crystal, space group, theory, electronic DOS in a window of about ±0.4 eV centered on the Fermi energy [states/eV per atom], degree of spin polarisation around EF [%], largest atomic spin magnetic moment [Bohr magnetons]
Co₂Ag₂CuRu, #12, PBEsol, 0.947, -39.45, 1.850